monoclinic Sc$_{2}$AlN$_{3}$ in C2/m, monoclinic; MACE-MPA-0 (machine-learned potential); lowest optical phonon at the zone centre (negative if imaginary) 158.8 cm⁻¹
rhombohedral YSc$_{2}$GaN$_{4}$ in R3m, rhombohedral, neutral antisite Y on the Ga sublattice, 32-atom supercell, referenced to the pure elements; PBE; formation energy -2.58 eV
orthorhombic MoW$_{2}$O$_{9}$ in Cmmm, orthorhombic; LDA (remark: doubtful: it includes the strain energy of another functional's geometry); formation energy -2.34 eV per atom
antifluorite sodium telluride, (1 1 1) face, 4.1 Å slab; PBE0@PBE; theoretical band gap 3.73 eV